Computed values

formula & symmetry & case & theory & remark & ΔBE(Ca 2p) vs. defect-free bulk [eV] \\
\hline
CaF2 & Fm-3m & Y on Ca's site, charge +1, atom: Ca with 8 F at 2.33 to 2.42 Å, 3.9 Å from the defect & HSE06 ΔSCF on r²SCAN geometries & such values missed their lab check, which had only other elements & 0.53 \\